Task: estimate the a mean-field microkinetic model on optB88-vdW//rev-vdW-DF2 (worse than guessing on published processes) result for thermal ALD of molybdenum on Mo(110) with Mo(CH2CHCHCH2)3 as the precursor, followed by O3 and then H2 (doses: 10 Pa for 2 s then 100 Pa for 10 s then 100 Pa for 10 s, with 5 s purges) (remark: this model missed its lab check; depends on steps whose barriers are unknown; the precursor already loosens a ligand as it lands; the model has no sink for the precursor's carbon, so any that stays limits growth; saturation is unsure, as dense layers rebuild the surface; self-limited growth).
Answer: net Mo growth per cycle (400 °C) 1.6 atoms/nm²

Task: estimate the a mean-field microkinetic model on rev-vdW-DF2 (worse than guessing on published processes) result for thermal ALD of Mo3Si on Si-terminated Mo3Si(110) from Mo((CH3)3CN)2(N(CH3)2)2, then Si2H6 (doses: 10 Pa for 2 s then 100 Pa for 10 s, with 5 s purges) (remark: this model missed its lab check; growth from the precursor alone may be false; the model has no sink for the precursor's carbon, so any that stays limits growth; saturation is unsure, as dense layers rebuild the surface; unlimited, CVD-like growth from an endless supply of gas, off the film's composition, with solid Si3N4 favoured; the precursor alone deposits more if its residues can form a compound).
Answer: net Mo growth per cycle (300 °C) 1.1 atoms/nm² and net Si growth per cycle (300 °C) 2.1 atoms/nm²

Q: What does a mean-field microkinetic model on rev-vdW-DF2 (worse than guessing on published processes) give for the MoSi2 film grown by thermal ALD from successive Mo(PF3)6, SiHCl3 and H2 exposures, in that order, on Si-terminated tetragonal-phase MoSi2(112) (doses: 10 Pa for 2 s then 100 Pa for 10 s then 100 Pa for 10 s, with 5 s purges) (remark: this model missed its lab check; no growth of MoSi2; that may be false, as this functional puts deposition too far uphill)?
A: The net Mo growth per cycle (100 °C) is 0.00 atoms/nm², the net Si growth per cycle (100 °C) is 0.00 atoms/nm², the net Mo growth per cycle (200 °C) is 0.00 atoms/nm², the net Si growth per cycle (200 °C) is 0.00 atoms/nm², the net Mo growth per cycle (300 °C) is 0.00 atoms/nm² and the net Si growth per cycle (300 °C) is 0.00 atoms/nm².